Formula  Case  Method  Remark  Bond dissociation energy D_0 [eV]
the gas-phase dissociation Si(vinyl)Cl3 → Si(vinyl)Cl2 + Cl  -  r2SCAN-D4//ωB97X-D3(BJ)  not checked against measurements  4.60
the gas-phase dissociation AlCl2(StBu) → AlCl(StBu) + Cl  -  PBE0-D3(BJ)//ωB97X-D3(BJ)  not checked against measurements  4.85
gas-phase dissociation SnMe3I → SnMe3 + I  -  PBE0-D3(BJ)//ωB97X-D3(BJ)  not checked against measurements  3.08
gas-phase dissociation HfCl4(py) → HfCl3(py) + Cl  py: pyridine  PBE0-D3(BJ)//ωB97X-D3(BJ)  not checked against measurements  4.55
gas-phase dissociation ZnMeF → ZnMe + F  -  PBE0-D3(BJ)//ωB97X-D3(BJ)  not checked against measurements  5.36
gas-phase dissociation SiMe3(SMe) → SiMe2(SMe) + CH3  -  PBE0-D3(BJ)//ωB97X-D3(BJ)  not checked against measurements  3.70
reaction RhF5(g) → RhF4(g) + F(g)  -  ωB97M-V//ωB97X-D3(BJ)  not checked against measurements  1.38
gas-phase dissociation AlCpH → AlH + Cp  -  ωB97M-V//ωB97X-D3(BJ)  not checked against measurements  2.02
reaction HfF(OH)2(g) → Hf(OH)2(g) + F(g)  -  B2GP-PLYP-D3(BJ)//ωB97X-D3(BJ)  not checked against measurements  6.66
the gas-phase dissociation IF6 → IF5 + F  -  B2GP-PLYP-D3(BJ)//ωB97X-D3(BJ)  not checked against measurements  0.94
reaction TiHCl3(g) → TiCl3(g) + H(g)  -  B2GP-PLYP-D3(BJ)//ωB97X-D3(BJ)  not checked against measurements  2.16
the gas-phase dissociation SiHBr → SiH + Br  -  B2GP-PLYP-D3(BJ)//ωB97X-D3(BJ)  not checked against measurements  3.69
reaction RhH(PF3)4(g) → Rh(PF3)4(g) + H(g)  -  B2GP-PLYP-D3(BJ)//ωB97X-D3(BJ)  not checked against measurements  3.20
gas-phase dissociation Nb(NtBu)(OH)2 → Nb(NtBu)(OH) + OH  -  r2SCAN-D4//ωB97X-D3(BJ)  not checked against measurements; a ground state's spin is unsure  5.28
the gas-phase dissociation SOBr2 → SBr2 + O  -  r2SCAN-D4//ωB97X-D3(BJ)  not checked against measurements  4.55
reaction CHCl2Br(g) → CHClBr(g) + Cl(g)  -  PBE0-D3(BJ)//ωB97X-D3(BJ)  not checked against measurements  3.09
the gas-phase dissociation C2F4 → C2F3 + F  parent molecule: tetrafluoroethylene  PBE0-D3(BJ)//ωB97X-D3(BJ)  not checked against measurements  5.35
unimolecular gas-phase decomposition of RuI(CO)2 to RuI(CO) + CO  -  ωB97M-V//ωB97X-D3(BJ)  not checked against measurements; a ground state's spin is unsure  1.95
gas-phase dissociation iBu → C3H6 + CH3  parent molecule: isobutyl radical  B2GP-PLYP-D3(BJ)//ωB97X-D3(BJ)  not checked against measurements  0.87
reaction MoO(OH)2(g) → Mo(OH)2(g) + O(g)  -  r2SCAN-D4//ωB97X-D3(BJ)  not checked against measurements; a ground state's spin is unsure  6.83
unimolecular gas-phase decomposition of Ru(NH2)3 to Ru(NH2)2 + NH2  -  r2SCAN-D4//ωB97X-D3(BJ)  not checked against measurements; a ground state's spin is unsure  3.30
reaction C6HF5(g) → C6F5(g) + H(g)  parent molecule: pentafluorobenzene  PBE0-D3(BJ)//ωB97X-D3(BJ)  not checked against measurements  4.92
reaction MoHF3(g) → MoHF2(g) + F(g)  -  B2GP-PLYP-D3(BJ)//ωB97X-D3(BJ)  not checked against measurements  5.20
gas-phase dissociation SiH2(nBu) → SiH(nBu) + H  -  r2SCAN-D4//ωB97X-D3(BJ)  not checked against measurements  3.03